formula & space group & theory & shortest Ca nearest-neighbour distance [Å] & longest Ca bond length in the first coordination shell [Å] \\
\hline
SrCaMg4O6 & C2/m & HSE06 & 2.629 & 2.632 \\